Calculated properties

Calculations on Au₃AsTe₄ (I-42m, no. 121) (+2.25% biaxial strain in the (001) plane, other dimensions held) with v2-sregTM yield a density of states within about 0.2 eV of the Fermi level of 0.497 states/eV per atom.
Calculations on Hf3ScP4 (P3m1) with r2SCAN yield a density of states within about 0.2 eV of the Fermi level of 0.309 states/eV per atom.
With HISS, we obtain for La₃RuZn₂ (P4/mmm, no. 123) (-0.8% biaxial strain in the (001) plane) a density of states within about 0.2 eV of the Fermi level of 0.800 states/eV per atom, an energy relative to the unstrained cell of 0.634 meV/atom and a mean in-plane stress, positive in tension of -0.657 GPa.
With PBEsol, we obtain for MoPtAl₂ (P4/mmm, no. 123) a density of states within about 0.2 eV of the Fermi level of 0.648 states/eV per atom and a mean Fermi velocity of 3.843 10⁵ m/s.
With HISS, we obtain for NbCoMo4 (Cmm2) a density of states within about 0.2 eV of the Fermi level of 0.463 states/eV per atom.
With HSE06, we obtain for TiVSi (P4/nmm, no. 129) (-1% uniaxial strain along [100]) a density of states within about 0.2 eV of the Fermi level of 0.415 states/eV per atom, an energy relative to the unstrained cell of -0.435 meV/atom and a uniaxial stress, positive in tension of 1.032 GPa.
Calculations on V₃SnN (Pm-3m, no. 221) with PBEsol yield a density of states within about 0.2 eV of the Fermi level of 1.066 states/eV per atom, a shear modulus (Hill average) of 92.33 GPa, a Young's modulus (Hill average) of 242.7 GPa, an elastic constant C11 of 367.9 GPa, an elastic constant C12 of 142.6 GPa and an elastic constant C44 of 80.80 GPa.
Calculations on Sc₂GeSe (P6₃/mmc, no. 194) with WC yield a density of states within about 0.2 eV of the Fermi level of 0.251 states/eV per atom.